Calculated properties

[optB88-vdW//rev-vdW-DF2] Al(CH3)Br2* → Al(CH3)Br* + Br* on Mo(111) (remark: this method puts whole depositions too far uphill): reaction energy (each species adsorbed separately) = -0.32 eV
[optB88-vdW//rev-vdW-DF2] *CH2CO + *O → *CHCO + *OH on Ru(10-11) (remark: not checked against measurements): reaction energy (each species adsorbed separately) = 0.48 eV
[HSE06-D3(BJ)//r²SCAN+rVV10] a-SiO2 (4.1 OH/nm²), reaction O-H* + Ru(acac)2(CO)2 → O-Ru(acac)(CO)2* + Hacac (Ru(acac)2(CO)2 = bis(acetylacetonato)dicarbonylruthenium), 1.45 nm² cell (remark: not checked against measurements; one patch of a glass that a learned potential made; the slab has a lower form): reaction energy (from the separated reactants to the adsorbed products) = -0.98 eV, reaction energy (from the separated reactants to the separated products) = 0.84 eV, reaction energy (from the separated reactants to the separated products, with the surface annealed) = 0.49 eV, desorption energy of the gaseous product = 1.82 eV
[optB88-vdW//rev-vdW-DF2] Cl transfer from adsorbed SiCl4 to the Ni/Si-terminated NiSi(010) surface (unit cell with b < a < c) to give SiCl3* and Cl* (remark: not checked against measurements): reaction energy (each species adsorbed separately) = -1.21 eV